First-principles data

BeZrB [#187], Zr-site Ti (Ti$_{Zr}$), 1-in-8 replacement
functional: DFT-PBEsol
substitution energy: 0.44 eV

ZrTi$_3$N$_4$ [#123], (1 1 0)-oriented surface, 8.6 Å slab
functional: DFT-PBEsol
surface energy: 1.43 J/m²

YNbO$_4$ [#13], (0 0 1)-oriented surface, 7.9 Å slab
functional: DFT-PBEsol
electron affinity: 3.65 eV

SnSi$_2$Ge$_3$ [#44]
functional: SCAN
calculated smallest direct gap: 0.722 eV

NaTaO$_3$ [#161]
functional: DFT (LDA)
highest zone-centre vibration of the computed cell: 957.5 cm⁻¹

Be$_2$ZnCd$_3$Te$_6$ [#1], neutral Te vacancy (V$_{Te}$) (site 4 of 6), 36-atom simulation cell, with respect to the elemental phases
functional: MACE-MPA-0 (machine-learned potential)
formation energy: 2.58 eV

ZnCd$_2$Se$_2$Te [#156], (11$\bar{2}$0)-oriented surface, 6.6 Å slab
functional: HSE06@PBE
calculated smallest direct gap: 2.275 eV

SiSn [#44], (1 0 0)-oriented surface, hydrogen-terminated film, 4.2 Å thick
functional: DFT (LDA)
ionization potential: 4.99 eV

vacancy-ordered double perovskite Rb$_2$TiCl$_6$ [#225], (1 1 1)-oriented surface, 11.8 Å slab
functional: DFT-PBEsol
remark: doubtful: it includes the strain energy of another functional's geometry
surface energy: 0.13 J/m²

AlIn$_4$GaSe$_6$, atomically thin sheet
functional: HSE03
remark: doubtful
electron affinity: 4.12 eV

Mo$_3$TlTe$_3$ [#176]
functional: DFT-PBEsol
formation energy: -0.25 eV per atom

Ru2Al3 [I4/mmm], In substituting for Al (next to 9 Al and 5 Ru), 1 in 27
functional: PET-MAD-S 1.6 (machine-learned potential)
substitution energy: 1.83 eV

Ga2AlAs3 [P3m1], (11-20) surface, 10.0 Å film
functional: DFT-PBEsol
surface energy: 0.74 J/m²

Ca$_2$BiNbO$_6$ [#38], Ca-site La (La$_{Ca}$), 1-in-8 replacement
functional: hybrid DFT (HSE06)
remark: doubtful
calculated widest gap near the Fermi level: 1.667 eV

CsKNaAlH$_6$ [#216]
functional: DFT (LDA)
hole mass (harmonic mean over directions): 0.351 m_e
shear modulus (Hill average): 19.40 GPa
Young's modulus (Hill average): 49.03 GPa
highest zone-centre vibration of the computed cell: 1530 cm⁻¹
energy of mixing from Cs2NaAlH6 and K2NaAlH6 in the Fm-3m structure: 14.26 meV/atom
Poisson's ratio (Hill average): 0.264

TiVO$_4$ [#119]
functional: DFT-PBE
density of states within about 0.2 eV of the Fermi level: 0.553 states/eV per atom
spin polarisation near the Fermi level: 96.53 %
largest spin moment on one atom: 0.973 μB

MnTiAsSb [P3m1]
functional: DFT-PBE
remark: without LO-TO splitting
highest zone-center phonon frequency: 259 cm⁻¹

AlB2-type YB$_2$, (11$\bar{2}$0)-oriented surface, 8.2 Å slab
functional: optB88-vdW
remark: doubtful: it includes the strain energy of another functional's geometry
surface energy: 2.16 J/m²

FePtNi$_6$ [#123], neutral Fe on the Ni site (Fe$_{Ni}$) (next to 8 Ni and 4 Pt), 32-site supercell
functional: DFT (r2SCAN)
density of states within about 0.4 eV of the Fermi level: 0.873 states/eV per atom
spin polarisation near the Fermi level: -63.96 %
net spin moment of the cell: 33.38 μB
largest spin moment on one atom: 3.175 μB

Hf2TaC3 [Immm], (010) surface, 9.1 Å film
functional: DFT (LDA)
remark: doubtful: it includes the strain energy of another functional's geometry
surface energy: 2.05 J/m²

Bi$_3$SbSeTe$_5$ [#8], (0 1 0)-oriented surface, 4.3 Å slab
functional: DFT-PBE
electron affinity: 3.50 eV

NbMoSSe$_3$ [#156], Se-site As (As$_{Se}$) (site 1 of 3), 1-in-12 replacement
functional: optB88-vdW
substitution energy: 1.48 eV

Ta5NbN6 [Pm], neutral Nb-on-Ta antisite (site 3 of 5), 24-atom cell
functional: DFT-PBEsol
remark: doubtful
density of states within about 0.4 eV of the Fermi level: 0.117 states/eV per atom

3R-CaSi$_2$ [#166], Si-site Sb (Sb$_{Si}$), doped with 12.5% antimony and biaxially strained by -1.2% in the (0001) plane
functional: DFT-PBEsol
density of states within about 0.4 eV of the Fermi level: 0.329 states/eV per atom

FePS$_3$, neutral P on the Fe site (P$_{Fe}$) in a sheet, 30-site supercell
functional: AM05
work function: 4.48 eV

SiO$_2$ [#119], Si-site Ag (Ag$_{Si}$) (site 1 of 2), 10% Ag doping
functional: DFT-PBEsol
net spin moment of the cell: 1 μB
largest spin moment on one atom: 0.139 μB

cristobalite-type GeO$_2$ [#92], (0 0 1)-oriented surface, 9.1 Å slab
functional: PET-OMAD-S+D3(BJ) (machine-learned potential)
surface energy: 1.72 J/m²

SbNbS$_4$ [#187], Nb-site Ti (Ti$_{Nb}$), 1-in-4 replacement
functional: MACE-MPA-0 (machine-learned potential)
remark: doubtful: it includes the strain energy of another functional's geometry
substitution energy: -0.32 eV

In [Im-3m]
functional: PBE+D3
remark: doubtful
density of states within about 0.4 eV of the Fermi level: 0.502 states/eV per atom

Zn2SiO4 [I-42d], neutral Zn vacancy, 28-atom cell
functional: DFT (r2SCAN)
mean outward shift of the defect site's first shell of neighbours: 0.109 Å
largest shift of a host atom: 0.127 Å

Zr$_2$AlN MAX phase, (10$\bar{1}$0)-oriented surface, 14.1 Å slab
functional: DFT-PBEsol
density of states within about 0.2 eV of the Fermi level: 0.621 states/eV per atom

SrCd$_2$P$_2$, thin (0001)-oriented layer, thickness ≈ 15 Å, indices referred to the ordered cell, Pb substituted for the outermost Cd
functional: DFT-PBEsol
calculated smallest direct gap: 0.328 eV